Crystal, Case, Method, Remark, Result
hydroxylated monoclinic ZrO2(-111) facet bearing 4.5 bridging OH groups per square nanometer, "reaction O-H* + MoCl5 → O-MoCl4* + HCl at a full inhibitor layer of bis(dimethylamino)dimethylsilane (bound by SiMe2(NMe2)2 + H* → SiC4H12N* + C2H7N; 2.3 per nm²), in-plane cell area 1.33 nm², pressure of the gas 10 Pa", transition-state theory on HSE06-D3(BJ)//r2SCAN+rVV10, "not checked against measurements; a structure isn't fully relaxed; from a constrained structure, not a true saddle; the reference layer relaxed to a lower form; with estimated vibrations", "Arrhenius activation energy of the reaction from the adsorbed state at 400 °C 3.26 eV; log10 k_fwd (k_fwd in s⁻¹, adsorbed reactant) at 400 °C -12.0; log10 of the reaction probability at 400 °C -25.7"
CH2NH adsorbed on Al-terminated Al3Ti(110), -, detailed balance with unit sticking on RPBE//rev-vdW-DF2, the same calculation in rev-vdW-DF2 missed its lab check on binding energies, log10 k_des(200 °C) in s⁻¹ 9.8; log10 k_des(300 °C) in s⁻¹ 11.2; log10 k_des(400 °C) in s⁻¹ 12.1
gaseous Rh(acac)(CO), name: (acetylacetonato)(carbonyl)rhodium, binary-encounter-Bethe (BEB) theory on Hartree-Fock orbitals with an ωB97M-V threshold, not checked against measurements; Hartree-Fock's electronic state may differ from DFT's, "k_ion (Maxwellian electrons, kBT = 2 eV) 7.7e-16 m³/s; k_ion (Maxwellian electrons, kBT = 3 eV) 4.9e-15 m³/s; k_ion (Maxwellian electrons, kBT = 5 eV) 2.8e-14 m³/s; k_ion (Maxwellian electrons, kBT = 10 eV) 1.4e-13 m³/s"
CoFCl⁻(g) → CoF⁻(g) + Cl(g), -, ωB97M-V//ωB97X-D3(BJ), not checked against measurements, energy change on dissociation at 0 K 5.15 eV